Simulation summary

crystal  case  theory  remark  E_ad (negative values indicate attraction to the surface) [eV]
acetic acid adsorbed on fluorinated rutile SnO2(110), with 4.7 terminal F and 4.7 bridging F per nm²  molecular adsorption, coverage 0.78 nm⁻²  rev-vdW-DF2//r²SCAN+rVV10  not checked against measurements; depends on the slab's thickness  -0.74